CF2 on alpha-cristobalite SiO2(101) bearing 4.9 surface Cl per nm², adsorbed as the whole molecule, 0.61 per square nanometre by r2SCAN+rVV10 (remark: at best metastable, as a reacted form is lower in r2SCAN+rVV10) → minimum non-bonding separation of adsorbate C from surface Cl 3.14 Å, largest change in C-F bond length on adsorption -0.002 Å